Si(100)-(2×1):H,OH (one of each per dimer, OH at the same end of every dimer in a row), band of the antisymmetric Hf-Cl stretch of Cl bonded to Hf (one mode per cell) at the reacting site after the step O-H* + O-HfCl3* → (O)2HfCl2* + HCl (earlier: HfCl4 binds at O-H and loses Cl as HCl), supercell cross-section 1.2 nm² / rev-vdW-DF2 (remark: the product may have lower forms) / d_avg of the bonds involved in the stretching mode: 2.340 angstrom
amorphous Ga-Zn oxide (Ga:Zn = 2:1), hydroxyl's O at interstitial H (charge +1) / r2SCAN with a full core hole (remark: such values missed their lab check; a learned potential made the glass; some sites include a lasting rearrangement of the glass) / mean O K-edge leading-edge position at 0.25 Mb for the 8 sites with 1 Ga and 2 Zn in the first coordination shell (1 eV broadening, calibrated to the experimental ZnO peak position): 534.18 eV / centroid of the O K-edge X-ray absorption spectrum between 528 and 548 eV, broadened by 1 eV, aligned to the experimental peak of ZnO and averaged over 32 sites: 539.68 eV / centroid energy E_c of the O K-edge X-ray absorption spectrum (integration window 528–548 eV, 1 eV broadening, measured ZnO peak as energy calibrant, smallest value for 32 sites): 539.22 eV / O K-edge absorption centroid (528–548 eV, 1 eV broadening, calibrated to the measured ZnO peak, maximum over 32 sites): 540.18 eV / 1σ scatter in the centre of gravity of the oxygen K-edge absorption among 32 sites: 0.26 eV / centroid of the O K-edge X-ray absorption spectrum between 528 and 548 eV, broadened by 1 eV, aligned to the experimental peak of ZnO and averaged over the 12 sites where O is coordinated by 2 Ga: 539.77 eV
Li+V co-substituted rocksalt AlN (cation-site fractions: 8.33% Li, 8.33% V), zero pressure, one Al40Li4V4N48 SQS / DFT-LDA (remark: the same calculation in r2SCAN+rVV10 missed its lab check; a structure has almost no gap, so the k-mesh may be too coarse) / energy difference from the wurtzite phase, E − E_wurtzite: 2.3 meV per formula unit
monoclinic O2Zr (space group P2_1/c), complex formed by a substitutional Al impurity at the Zr site and a substitutional C impurity at the O site, charge +2, spin 1/2, on the O site with 3 Zr at a mean 2.09 Å, about C1 symmetry, nucleus: O with 1 Al at 1.88 Å and 3 Zr at 2.19 to 2.30 Å, 2.72 Å from the atom with the most spin / PBEsol on HSE06 geometries (remark: the sign means little, as η is near 1) / ¹⁷O NQCC: 0.77 MHz